We ran r²SCAN+rVV10 on ScVTe2O8 in P21/c and found that its elastic constant (C44) is 38.4 GPa, its elastic constant (C55) is 46.6 GPa, its elastic constant (C66) is 38.7 GPa, its elastic constant (C15) is -8.8 GPa, its elastic constant (C25) is -9.4 GPa and its elastic constant (C35) is -26.0 GPa.
When orthorhombic ZnNi2ScY in Imm2 is calculated with r2SCAN, the field gradient Vzz (Ni) is 5.76 ×10²¹ V/m², the field gradient's asymmetry (Ni) is 0.16, the quadrupole coupling size (Ni) is 22.6 MHz, the highest NQR line (Ni) is 11.3 MHz, the field gradient Vzz (Zn) is 8.02 ×10²¹ V/m² and the field gradient's asymmetry (Zn) is 0.59.
We ran r²SCAN+rVV10 on C13H22SSi2 in P-1 and found that its energy of formation is -0.05 eV per atom.
We ran r2SCAN on tetragonal CuPt3Ca2Ge4 in P-4m2 and found that its energy of formation is -0.73 eV per atom.
We ran r2SCAN on triclinic Mo6EuS8 and found that its mean Bader charge (Eu) is 1.68 e, its mean Bader charge (Mo) is 1.01 e and its mean Bader charge (S) is -0.97 e.
We ran r2SCAN on tungsten bronze Nb4ZrBa3O15 in P4bm and found that its mean electron mass is 1.30 electron masses.
We ran r2SCAN on Ba3Al in Cmcm and found that its net moment is 0.00 μB per atom.
When monoclinic FeSc3Si3 in C2/m is calculated with r2SCAN, the plasma frequency is 1.89 eV, the rms Fermi velocity is 2.27 ×10⁵ m/s, the resistivity times mean free path is 32.6 ×10⁻¹⁶ Ω m², the lowest plasma frequency is 1.11 eV, the highest plasma frequency is 2.19 eV and the resistivity times mean free path along best axis is 24.2 ×10⁻¹⁶ Ω m².